First-principles data

## α-alumina (R-3c, no. 167), Al-site Ir, charge state -2, total spin 1, approximate point group C3
PBEsol on HSE06 geometries results
remark: this charge is never the stable one
combined contribution of all aluminum atoms to the net spin magnetisation: 0.02 electrons
combined contribution of all iridium atoms to the net spin magnetisation: 1.45 electrons
combined contribution of all oxygen atoms to the net spin magnetisation: 0.53 electrons

## aluminum nitride (AlN), Al-site Ga adjacent to a native N interstitial, +1 charge state, spin-1, near-Cs symmetry
r²SCAN on HSE06 geometries results
combined contribution of all aluminum atoms to the net spin magnetisation: 0.12 electrons
combined contribution of all gallium atoms to the net spin magnetisation: 0.03 electrons
combined contribution of all nitrogen atoms to the net spin magnetisation: 1.85 electrons